Computed values

DFT (r2SCAN) run on an O vacancy near the interface of amorphous Al2O3 on amorphous InGaZn4O7, 0.2 Å into the amorphous InGaZn4O7 from interface 2, total charge +1, reaction: H in the O vacancy → the vacancy + H on a nearby anion (remark: one path at one site in one model; may include a change elsewhere in the stack; not checked against measurements) finished: activation barrier in the forward direction = 1.45 eV
RPBE run on W self-diffusion along the Σ11 (113)[1-10] symmetric tilt grain boundary in bcc W (remark: the same calculation in r2SCAN missed its lab check) finished: tungsten vacancy formation energy = 1.70 eV, energy required to form a W self-interstitial = 1.49 eV
DFT (r2SCAN) run on amorphous indium gallium zinc oxide with an atomic ratio of In:Ga:Zn = 3:2:1, O atom (bonded to 2 In and 1 Ga; 3.62 Å from the defect) at interstitial H (charge +1; as a hydroxyl; nearest metals In at 2.5 Å, In at 2.7 Å, In at 2.7 Å, In at 2.9 Å and Ga at 2.9 Å) (remark: such values missed their lab check; a learned potential made the glass) finished: ¹⁷O NMR quadrupolar coupling parameter C_Q = 3.35 MHz, quadrupolar asymmetry parameter η_Q = 0.80
B3LYP-D4/C-PCM run on fourth transition state in the aqueous cleavage of the Si-O bond of Si(OH)3-OAl(OH)2(H2O) (a cluster model of a silicate of Al) by water (helped by H3PO4), 3 further explicit waters, etchant at 1 mol/L, associative path; at this point: Si-O breaks finished: Si–O distance to the leaving group = 2.268 Å, imag. freq. (abs. value) = 164 cm⁻¹
DFT (r2SCAN) run on diamond cubic Si (Fd-3m), In on Si's site next to Pt on Si's site, charge -1 (remark: such values missed their lab check; one k-point can split like atoms by about 0.3 eV; the frozen core may make Si's shifts 10 to 20% too large) finished: Si 2p binding energy shift from the defect-free crystal in the initial-state approximation, for one atom 2.8 Å from the defect centre (lower value of 2 site types at this distance) = -0.29 eV, initial-state chemical shift of the silicon 2p binding energy, referenced to the perfect lattice, for the atom with the higher value of 2 distinct kinds lying 2.8 Å from the centre of the defect = -0.06 eV, Si 2p E_B(defective) − E_B(pristine) in the initial-state picture for an atom 2.9 Å from the defect centre = -0.89 eV, Si 2p core-electron binding energy shift ΔCEBE referenced to defect-free bulk (initial-state model, mean of 2 atoms at a distance of 3.2 Å from the defect centre) = -0.58 eV, Si 2p E_B(defective) − E_B(pristine) in the initial-state picture for an atom 3.3 Å from the defect centre = -0.71 eV, Si 2p E_B(defective) − E_B(pristine) in the initial-state picture for an atom 3.8 Å from the defect centre = -0.16 eV
optB88-vdW//rev-vdW-DF2 run on dissociation of adsorbed SiH2I2 into SiHI2* and H* on Si-terminated Mo3Si(110) (remark: the same calculation in rev-vdW-DF2 missed its lab check; it probably has a faster way to split) finished: activation barrier relative to the adsorbed reactant = 0.10 eV, apparent activation energy relative to the gas-phase reactant = -1.64 eV
DFT (r2SCAN) run on V_O near the interfaces of a HfO2/SiO2 bilayer on Si(110), 2.9 Å into the amorphous HfO2 from interface 2, the first interface of SiO2 with HfO2, at a site bonded to 4 Hf, Fermi level at the VBM of Si, against O2 molecules (remark: one site in one model; the defect moves or rebonds away from this site; a lower structure may be missing; not checked against measurements) finished: defect formation energy in charge state +2 = 3.17 eV
DFT (LDA) run on perovskite SrTiO3/SrHfO3 (001) superlattice, 1 and 1 cation planes in turn, stress-free, space group Pc, pseudocubic axes a ≤ b (remark: not checked against measurements; its symmetry isn't settled) finished: unit-cell edge length a = 3.942 Å, lattice constant b = 3.942 Å, c lattice parameter = 3.965 Å, V_cell/Z = 61.59 Å³, mean octahedron–anion–octahedron bond angle = 163.0 °, maximum absolute deviation of the lattice angles α, β, γ from 90° = 0.1 °
HSE06 on r2SCAN geometries run on an extra In atom in hydrogenated amorphous silicon carbonitride (SiCN:H) with 39% H, charge +3, Fermi level at mid-gap, mean over cells' lowest sites (remark: not checked against measurements; the glass is a bond-switching model) finished: E_sol vs. isolated In atom = 4.02 eV
r2SCAN + Landauer transport run on carbon impurity at the Σ5 (210)[001] symmetric tilt boundary in fcc copper, interstitial dopant, areal concentration 1.17×10¹⁸ m⁻² (remark: this method missed its lab check on pure metals' clean boundaries) finished: added area-specific resistance vs. the undoped boundary = 0.081 fΩ m², area-normalized resistance = 0.223 fΩ m², average electron reflection coefficient = 20.6 %, Landauer G/A = 0.9198 ×10¹⁵ S/m²
r2SCAN+rVV10 run on S adsorbed on clean Ni(111), coverage 6.4 nm⁻², cell area 0.62 nm² (remark: its electronic state is in doubt) finished: number of broken back bonds per cell = 0.0
PBE0-D3(BJ) run on the gas-phase reaction BI → B + I finished: r(B-I), leaving ligand, reactant geometry = 2.133 Å, total Wiberg-Mayer bond order to the leaving ligand = 1.68, relaxed force constant of the cleaved bond, before cleavage = 201 N/m, Σq_Bader over the atoms of the leaving ligand, reactant state = -0.30 e, electronic dissociation energy with fragments kept at their geometries in the reactant = 365 kJ mol⁻¹
BEEF-vdW on rescaled rev-vdW-DF2 geometries run on one Mo atom filling a single Ni vacancy 1.6 Å beneath the Ni/Si-terminated (010) facet of NiSi, b < a < c setting (remark: the same calculation in rev-vdW-DF2 missed its lab check on pure metals) finished: reaction energy for substituting Mo for Ni, consuming solid Mo and forming ferromagnetic solid Ni = 1.00 eV, segregation energy relative to the equivalent site 5.0 Å below the surface (negative if this site is favored) = -0.56 eV
PBEsol on HSE06 geometries run on 4H-CSi, complex formed by a substitutional P impurity at the C site and a C vacancy (PC–VC), 4H polytype, charge 0, spin 1/2, on the hexagonal site of C and the quasi-cubic site of C, about Cs symmetry, nucleus: Si with 2 C at 1.95 Å, 1 P at 2.26 Å and 1 Si at 2.37 Å, 2.83 Å from the atom with the most spin (remark: this charge is never the stable one; the isotropic part lacks core polarization) finished: A_iso(²⁹Si) = -2.04 MHz, silicon-29 dipolar hyperfine coupling constant (A∥ − A_iso)/2 = -3.97 MHz
optB88-vdW//r2SCAN+rVV10 run on methylated amorphous SiO2 (a model of SiOCH), with 2.8 Si-CH3 and 1.4 OH per nm², carrying the product of O-H* + Ru(C6H6)(chd) → O-Ru(C6H6)(chd·H)*, reaction Ru(C6H6)(chd·H)* + H2 → RuH(C6H6)* + chd·H2, 1.45 nm² cell (remark: not checked against measurements; a lower path may exist; an unconfirmed saddle; one patch of a glass that a learned potential made; the saddle may be that of another motion; the slab may have a lower form) finished: activation barrier from the adsorbed state = 1.45 eV, energy of the transition state with respect to the separated reactants = 1.36 eV
PBEsol on HSE06 geometries run on MgO, complex formed by a Mg vacancy and the H interstitial (V_{Mg}–H_{i}), q = +1, S = 1, approx. Cs point group (remark: HSE06, which gave the structure, may spread the hole too far) finished: spin population summed over all H atoms = 0.00 electrons, spin population summed over all Mg atoms = -0.03 electrons, spin population summed over all O atoms = 2.03 electrons